When Co3FeN4 (space group P-43m) is calculated with r2SCAN, the shear modulus G is 66 GPa and the Young modulus is 177 GPa.
When CsPt2Ge2 (space group Imma) is calculated with r2SCAN, the shear modulus G is 21 GPa and the Young modulus is 53 GPa.